At the r²SCAN level, Zn$_5$Pd (P-62m, #189) (remark: metallic, and in good metals electrons carry most of the heat) shows a κ$_{el}$ at 300 K from the Wiedemann–Franz relation of 110 W/(m K), a bulk modulus divided by modulus of rigidity of 2.57, a v$_l$ of 4.56 km s⁻¹, a shear-wave speed c$_s$ of 2.31 km s⁻¹, a v$_m$ of 2.58 km s⁻¹, a T$_D$ of 320 K and a minimum lattice contribution to the thermal conductivity of 0.88 W/(m K).
At the r²SCAN level, Au$_4$CuMg$_2$ (I4/mmm, #139) (remark: metallic, and in good metals electrons carry most of the heat) shows a Wiedemann–Franz estimate of the electron thermal conductivity in PBEsol at 300 K of 110 W/(m K), a bulk modulus divided by modulus of rigidity of 3.76, a v$_l$ of 3.44 km s⁻¹, a shear-wave speed c$_s$ of 1.52 km s⁻¹, a v$_m$ of 1.72 km s⁻¹, a T$_D$ of 197 K and a minimum lattice contribution to the thermal conductivity of 0.53 W/(m K).
According to r²SCAN, SnRh$_3$ (I4/mmm, #139) (remark: metallic, and in good metals electrons carry most of the heat) has a κ$_{el}$ at 300 K from the Wiedemann–Franz relation of 14 W/(m K), a bulk modulus divided by modulus of rigidity of 2.58, a v$_l$ of 5.36 km s⁻¹, a shear-wave speed c$_s$ of 2.71 km s⁻¹, a v$_m$ of 3.04 km s⁻¹, a T$_D$ of 366 K and a minimum lattice contribution to the thermal conductivity of 0.98 W/(m K).
According to r2SCAN+rVV10, ScTe$_4$ (P4/mcc, #124) (remark: metallic, and in good metals electrons carry most of the heat) has a r²SCAN Wiedemann-Franz electronic thermal conductivity κ$_{el}$ at 300 K of 8.7 W/(m K), a bulk modulus divided by modulus of rigidity of 1.43, a v$_l$ of 3.13 km s⁻¹, a shear-wave speed c$_s$ of 1.88 km s⁻¹, a v$_m$ of 2.08 km s⁻¹, a T$_D$ of 197 K and a minimum lattice contribution to the thermal conductivity of 0.39 W/(m K).